First-principles data

[B3LYP-D4/C-PCM] first intermediate in HF-induced Si–Ge bond rupture in water for a SiH2(OH)–Ge(GeH3)3 cluster representing SiGe, 3 further explicit waters, etchant at 1 mol/L, associative path; at this point: adduct: length of the Si–Ge bond to the leaving group = 2.423 Å, Si-F bond length (entering group) = 1.856 Å, bond angle between the newly attached and departing groups = 88 deg
[transition-state theory on ωB97M-V//r2SCAN+rVV10] amorphous Si3N4 with 4.3 NH2 and 4.3 NH per nm², (cyclopentadienyl)tris(dimethylamido)hafnium adsorbed on a full inhibitor layer of butanal (bound by butanal → C4H8O*; 0.9 per nm²), 1.16 nm² cell (remark: not checked against measurements; one patch of a glass that a learned potential made; the slab has a lower form; with estimated vibrations): kB T² d ln k_des/dT for molecular desorption at 250 °C = 1.26 eV, log10 of the molecular desorption rate constant in s⁻¹ at 150 °C = 4.1, log10 of the molecular desorption rate constant in s⁻¹ at 250 °C = 7.0, log10 of the molecular desorption rate constant in s⁻¹ at 350 °C = 8.9
[r2SCAN on r2SCAN+rVV10 geometries] unsupported 10-cation-layer slab model of the rutile (P42/mnm) TiO2 (001) surface, 2×2 cell, with 2 × (O replaced by 2 F) on each face per 84 Å² cell (remark: not checked against measurements; these methods wrongly put other TiO2 phases below rutile): energy relative to the bulk rutile (P42/mnm) phase and free HF and H2O at 0 K = 148.3 meV per cation
[r2SCAN] wurtzite AlN co-doped with Mg (25% of cation sites) and Ge (25% of cation sites), stress-free, Al24Mg12Ge12N48 SQS supercell, one configuration (remark: the same calculation in r2SCAN+rVV10 missed its lab check): electronic dielectric constant in the basal plane = 4.55, optical dielectric constant along the c-axis = 4.72
[rev-vdW-DF2] reaction Al(CH3)3* → Al(CH3)2* + CH3* on Al/Ni-terminated NiAl(110) precovered with 1.2 acac per nm², 1.64 nm² cell, acac: acetylacetonate (remark: this method missed its lab check on clean surfaces' barriers): activation energy from the adsorbed reactant = 0.14 eV, transition-state energy referenced to the vapor-phase reactant = -0.87 eV
[ωB97M-V//ωB97X-D3(BJ)] gas-phase reaction Hf(MeCp)2(CH3)2 + Si(NH2)4 → Hf(NHSi(NH2)3)(MeCp)2(CH3) + CH4, second reactant: a molecular model of an amino group; surface modeled: silicon nitride (remark: not checked against measurements): enthalpy change from reactants to products at 298 K = -113.8 kJ/mol, ΔG_rxn (100 °C, 1 bar) = -99.9 kJ/mol, ΔG_rxn (200 °C, 1 bar) = -94.8 kJ/mol, ΔG_rxn (300 °C, 1 bar) = -89.4 kJ/mol, ΔG_rxn (400 °C, 1 bar) = -83.8 kJ/mol
[transition-state theory on rev-vdW-DF2//r2SCAN+rVV10 (no better than guessing on published processes)] bare ruthenium(0001) versus amorphous Ta2O5, OH coverage 4.7 nm⁻², initial uptake of bis(ethylcyclopentadienyl)ruthenium after the inhibitor aniline (100 Pa; a layer with a one-molecule gap in each cell wherever it stays), precursor pressure at the surface 10 Pa (remark: this method missed its lab check on sticking probabilities; first steps on ideal surfaces, not a film's selectivity; one patch of a glass that a learned potential made; the slab has a lower form; this approach missed its lab check on selectivity; uptake on Ru(0001) may be too high; uptake on Ta2O5 is rough): log10(R_Ru(0001)/R_Ta2O5) for uptake at 250 °C = 19.8, log10(R_Ru(0001)/R_Ta2O5) for uptake at 350 °C = 16.6
[HSE06 on r2SCAN+rVV10 geometries] zinc blende GaN with Mg on 6.25% of the cation sites and compensating vacancies on 2.08% of the N sites, stress-free, one quasi-random Ga45Mg3N47 cell (remark: this method missed its lab check): computed electronic band gap (counting any defect levels) = 1.7 eV
[rev-vdW-DF2] Au_Pt point defect in suspended monolayer 1T-PtSe2 (remark: a lower bound, as the guest's own compounds aren't counted; not checked against measurements): formation energy of the neutral defect, Pt-rich, relative to face-centred cubic Au = 1.74 eV, formation energy of the neutral defect, Se-rich, relative to face-centred cubic Au = 0.86 eV
[r2SCAN+rVV10 on r2SCAN geometries] added La atom in a-Ga2O3, total charge +3, EF halfway between the band edges, sample mean over cells with the metal at each cell's lowest-energy site (remark: not checked against measurements; a learned potential made the glass): solution energy relative to bulk La = -7.76 eV, solution energy referenced to the isolated La atom = -11.98 eV
[B2GP-PLYP-D3(BJ)//ωB97X-D3(BJ)] gas-phase dissociative electron attachment e⁻ + BH2(OEt) → BH2⁻ + OEt (remark: not checked against measurements; a ground state's spin is unsure; a structure keeps a stray imaginary mode): thermochemical threshold Eth(0 K) = 5.81 eV
[ωB97X-D3(BJ)] gaseous InMe(O2CH), name: (formato)(methyl)indium: zero-point energy = 1.595 eV